Within r2SCAN meta-GGA, stannite CuZn2GaSe4 (I-42m) is found to have a wavenumber of the highest-lying longitudinal polar phonon of 260 cm^-1.
Ba₂CdAs₂ (Cmc2₁) was studied in r²SCAN and r²SCAN+rVV10, where its wavenumber of the highest-lying longitudinal polar phonon equals 191 cm^-1.